Ga12La4Pt (Im-3m, cubic)
functional: r²SCAN with the coupling to phonons
Sommerfeld constant γ from r2SCAN: 15.53 mJ/(mol K²)

B4BeCTi3 (Amm2, orthorhombic)
functional: DFT (r2SCAN)
E_form: -0.88 eV atom⁻¹

BeTe (P63mc), (11-20) surface
functional: r²SCAN+rVV10
ionization energy: 5.59 eV

Ba2O12Si3Te2 (P2_13, cubic)
functional: hybrid DFT (HSE06)
calculated band gap Eg: 4.98 eV

Al4O12Si3 (I-42d, tetragonal), temperature: 300
functional: DFT (r2SCAN)
lattice contribution to the c-axis thermal conductivity at room temperature from Boltzmann transport theory at the r2SCAN level: 16.22 W/m·K

LaOS (Cmce)
functional: strained cells' stresses (r²SCAN)
longitudinal elastic constant cl (input to AMSET): 150 GPa

AlCSc2 MAX phase
functional: DFT (r2SCAN)
atomic volume: 17.6 A^3/atom

CdP2 (cadmium diphosphide) (I4_122, tetragonal), (411) slab
functional: DFT (r2SCAN)
surface energy γ: 0.73 J/m2

As2Sr2Zn (Ibam, orthorhombic), temperature: 600, bands: hse06, carriers: holes, doping: 19
functional: phonons at Γ and the response to a field (r²SCAN+rVV10)
ε_static as supplied to AMSET: 17.7
ħω_po: 24 meV

Mg2ScS3 (P63/mmc)
functional: r²SCAN+rVV10
polarization contrast in reflectance at 1550 nm: 24 points

Al2Ni3Zn (P4/mmm, tetragonal), spin-orbit: if heavy
functional: phonons alone in r²SCAN, at 300 K
r2SCAN electron-phonon resistivity at room temperature, SOC-corrected where applicable: 7.10 micro-ohm cm
electron MFP at room temperature (r²SCAN, incl. SOC correction if any): 14.3 nm

Na2PdH2 (I4/mmm)
functional: DFT (r2SCAN)
E_form: -0.32 eV atom⁻¹

MgO6SrTe2 (P2_1/c, monoclinic)
functional: DD-RSH-CAM with spin-orbit coupling
calculated Eg^dir − Eg (DD-RSH-CAM): 0.00 eV

O8SnSr6 (Fm-3m, cubic)
functional: hybrid DFT (HSE06)
magnetization M: 0.00 μB per atom

Li3Se4 (P-6m2, hexagonal)
functional: r²SCAN+rVV10
E_form: -0.81 eV atom⁻¹

AlBiNaSb3 (Pnma, orthorhombic), temperature: 600, bands: hse06, carriers: electrons, doping: 19
functional: r²SCAN's bands fitted to HSE06's (with spin-orbit coupling)
Eg of the adopted band structure in HSE06 with spin-orbit interaction: 0.25 eV

B4HfTa(11-24) surface (P6/mmm, hexagonal)
functional: DFT (r2SCAN)
work function Φ: 4.05 eV

CsGaSi7Te12 (R3)
functional: hybrid DFT (HSE06)
calculated minimum direct band gap: 2.42 eV
bandgap calculated with spin–orbit coupling (SOC): 2.35 eV
density: 3.34 g/cm^3
energy above the convex hull of competing phases: 28 meV atom⁻¹

KNaO6Sb2 (R-3, rhombohedral), wavelength: 248, thickness: 2000, diameter: 50, bias: 3, gap: HSE06, bands: semilocal
functional: a photodiode's simulation (drift-diffusion, with HSE06's gap and AMSET on r²SCAN's bands)
photodetector bandwidth: 0.09 GHz
QE (λ = 248 nm): 59 %
η × f_3dB: 0.05 GHz
saturation current density J_sat: 17.6 A/cm²

Cs2MgSi2Ti (P-4m2, tetragonal)
functional: DFT (r2SCAN)
shear modulus μ: 15 GPa
Young's modulus E: 35 GPa

vanadium(IV) oxide(M1) (P2_1/c, monoclinic)
functional: r²SCAN+DMFT at 600 K
resistivity change with the assumed scattering rate scaled by 0.1: 40 %
κe(600 K) from paramagnetic DMFT: 5.9 W/m·K

GaP2 (Cmc2_1, orthorhombic)
functional: DFT (r2SCAN)
shear modulus μ: 17 GPa
Young's modulus E: 44 GPa

MoN2Ta (P-6m2, hexagonal)
functional: DFT (r2SCAN)
calculated band gap Eg: 0.00 eV

Ca2LaTaO6 (P21), (011) surface
functional: DFT (r2SCAN)
surface energy γ: 1.26 J/m2

F2O3Sn4(01-12) surface (R3, rhombohedral)
functional: r²SCAN+rVV10
surface energy γ: 0.25 J/m2

La2Y (Cmcm, orthorhombic), spin-orbit: if heavy
functional: linear response in r²SCAN
remark: relaxed again to a volume 8% larger than its try's
r2SCAN e-ph coupling parameter λ (incl. SOC correction, if any): 1.25

BaLa4O13Si3 (P-3, trigonal)
functional: DFT (r2SCAN)
r2SCAN-BTE phonon thermal conductivity at room temperature, maximised over all directions: 1.79 W/m·K

(NO)(PF6) (P-1)
functional: BSE on r²SCAN
X-ray linear dichroism (XLD) at the oxygen K edge: 15.58 Mb
BSE depth of the lowest-energy O K-edge XAS peak below the CBM: 8.0 eV

AlRhRuTi (F-43m, cubic)
functional: DFT (r2SCAN)
atomic volume: 13.8 A^3/atom

LiAlTe2 (lithium aluminum ditelluride) (I-42d, tetragonal)
functional: r²SCAN+rVV10
density: 4.05 g/cm^3
energy above the convex hull of competing phases: -56 meV atom⁻¹
cohesive energy of the solid: 3.42 eV atom⁻¹

BaCd4S3Se2 (P-4m2, tetragonal), wavelength: 355, thickness: 2000, diameter: 80, bias: 5, gap: HSE06, bands: semilocal
functional: a photodiode's simulation (drift-diffusion, with HSE06's gap and AMSET on r²SCAN's bands)
photodetector bandwidth: 5.80 GHz
QE (λ = 355 nm): 100 %
η × f_3dB: 5.80 GHz
saturation current density J_sat: 413.9 A/cm²

BeCu2Sr (R-3m, rhombohedral)
functional: DFT (r2SCAN)
atomic volume: 18.8 A^3/atom